DFT results

Q: What does HSEsol+SOC give for Cd2In2O5 in R3m?
A: The calculated energy band gap is 1.48 eV.

Q: What does DFT (PBEsol) give for Co6Pd2Ni in C2/m?
A: The volume is 11.4 A^3/atom.

Task: estimate the hybrid DFT (HSE06) result for a neutral Re$_{\mathrm{Al}}$ center (site 5 of 6) in Re$_4$Al$_{11}$ in P$\bar{1}$, triclinic (cell size N$_{atoms}$ = 30).
Answer: DOS within ~0.4 eV of E$_F$ 0.177 states/eV per atom

Task: estimate the OFR2 result for a neutral V$_{\mathrm{Sn}}$ center in Cu$_2$HgSnSe$_3$Te in Cm, monoclinic (cell size N$_{atoms}$ = 32).
Answer: DOS within ~0.4 eV of E$_F$ 0.499 states/eV per atom

Task: estimate the DFT (PBEsol) result for a Se$_{\mathrm{O}}$ center (site 3 of 4) in Ba$_2$WO$_5$ in Pnma, orthorhombic (substitution level 1/20).
Answer: substitutional energy 3.91 eV

Q: What does hybrid DFT (HSE06) give for the (001) surface of FeAl5 in Pmma (13.9 Å film)?
A: The DOS within ~0.2 eV of E$_F$ is 0.347 states/eV per atom.

Q: What does hybrid DFT (HSE06) give for a Zr$_{\mathrm{Ti}}$ center in Hf$_2$TiGeO$_8$ in Pmmm, orthorhombic (substitution level 1/4)?
A: The calculated max. energy gap near E$_F$ is 3.498 eV and the calculated energy of the lowest unoccupied state relative to the highest occupied state is 3.498 eV.

Task: estimate the LAK result for Pd$_3$PtSn$_8$ in Pm$\bar{3}$m, cubic (remark: doubtful: it includes the strain energy of another functional's geometry).
Answer: formation energy per atom -0.21 eV per atom

Task: estimate the DFT (r2SCAN) result for an ultrathin sheet of ZnMoO$_4$ in C2/c, monoclinic (2-layer stack).
Answer: ionisation energy 7.99 eV

Task: estimate the DFT (LDA) result for a Mo$_{\mathrm{Al}}$ center in L12 TiAl$_3$ in Pm$\bar{3}$m, cubic (substitution level 1/24) (remark: doubtful: it includes the strain energy of another functional's geometry).
Answer: substitutional energy -0.03 eV

Q: What does DFT (PBEsol) give for InAlP$_2$(1 1 0) in I$\bar{4}$2d, tetragonal (6.0 Å slab)?
A: The ionisation energy is 5.53 eV.

Q: What does DFT (r2SCAN) give for BNbO$_4$(1 1 0) in F$\bar{4}$3m, cubic (8.1 Å slab)?
A: The γ$_{surf}$ is 2.19 J m⁻².

Q: What does DFT (PBEsol) give for a neutral Mn$_{\mathrm{i}}$ center in YMnSi in Pnma, orthorhombic (24-atom host supercell, chemical potentials taken from the elemental phases) (remark: doubtful)?
A: The E$_{form}$ is 1.69 eV.

Task: estimate the DFT (PBEsol) result for ZrIn$_2$(0 0 1) in I4$_1$/amd, tetragonal (6.8 Å slab).
Answer: work function Φ 4.03 eV

Task: estimate the rMS-RPBEl result for a neutral V$_{\mathrm{Al}}$ center in Mg$_3$PdGa$_2$Al$_3$ in P31m, trigonal (27-atom host supercell, chemical potentials taken from the elemental phases) (remark: doubtful: it includes the strain energy of another functional's geometry).
Answer: E$_{form}$ 1.53 eV

Q: What does DFT (r2SCAN) give for a Mo$_{\mathrm{Cu}}$ center in CuBC$_4$N$_4$ in P$\bar{4}$3m, cubic (substitution level 1/4)?
A: The lattice parameter a is 5.405 Å, the average distance from the impurity site to the 4 nearest atoms is 1.974 Å and the per-atom volume change ΔV/V$_0$ is 1.106 %.